Calculated properties

crystal & method & remark & result \\
\hline
CHCHCCH* → CHCCHC* + H* on Ir(211) & rev-vdW-DF2 & this method missed its lab check & forward activation barrier from the adsorbed reactant 0.71 eV \\
N2H4* → 2 NH2* on Mo(110) & r²SCAN+rVV10//rev-vdW-DF2 & the same calculation in rev-vdW-DF2 missed its lab check & forward activation barrier from the adsorbed reactant 0.39 eV; saddle-point energy with respect to the gaseous reactant -1.49 eV \\
surface reaction cyclo[CH2CH2CH2CHCH](ads) → cyclo[CH2CH2CHCHCH](ads) + H(ads) on Ru(10-11) & RPBE//rev-vdW-DF2 & - & forward activation barrier from the adsorbed reactant 0.45 eV; saddle-point energy with respect to the gaseous reactant -0.05 eV \\
surface reaction CH2C_ads → CH2_ads + C_ads at the Al/Sc-terminated (111) surface of Al3Sc & r²SCAN+rVV10//rev-vdW-DF2 & the same calculation in rev-vdW-DF2 missed its lab check & forward activation barrier from the adsorbed reactant 1.67 eV \\
surface reaction SiHI3(ads) → SiHI2(ads) + I(ads) on C49-TiSi2(021) with Si termination (lattice parameters a < c < b) & rev-vdW-DF2 & this method missed its lab check; the saddle is mainly another motion than the bond's breaking & forward activation barrier from the adsorbed reactant 0.14 eV; saddle-point energy with respect to the gaseous reactant -0.51 eV \\
breakdown of Rh(CH2CHCH2)2 already adsorbed on rhodium (211) into Rh(CH2CHCH2)* and CH2CHCH2* & rev-vdW-DF2 & this method missed its lab check & forward activation barrier from the adsorbed reactant 0.04 eV \\
loss of one H from BH2OC(CH3)(CHC(CH3)(O))* to form BHOC(CH3)(CHC(CH3)(O))* and H* on copper (111) & optB88-vdW//rev-vdW-DF2 & the same calculation in rev-vdW-DF2 missed its lab check & forward activation barrier from the adsorbed reactant 0.67 eV; saddle-point energy with respect to the gaseous reactant 0.47 eV \\
the reaction Mo(NH2)F3* → Mo(NH2)F2* + F* on Mo/N-terminated β-Mo2N(001) & RPBE//rev-vdW-DF2 & an earlier saddle may be higher & forward activation barrier from the adsorbed reactant 0.78 eV \\
elementary step *HI → *H + *I on the Si-terminated (111) surface of NiSi2 & r²SCAN+rVV10//rev-vdW-DF2 & the same calculation in rev-vdW-DF2 missed its lab check & forward activation barrier from the adsorbed reactant 0.20 eV; saddle-point energy with respect to the gaseous reactant -0.07 eV \\